First-principles data

Calculations on AlAs (F-43m) with C on 3.12% of the Al sites (6.8×10²⁰ cm⁻³) (periodic array of neutral dopants, at the undoped r2SCAN lattice, no spin-orbit coupling) with LAK on r2SCAN geometries (remark: not checked against measurements) yield a C share of the CB edge of 5.6 % and a difference in conduction band edge energy between spin channels (minority minus majority) of 0.043 eV.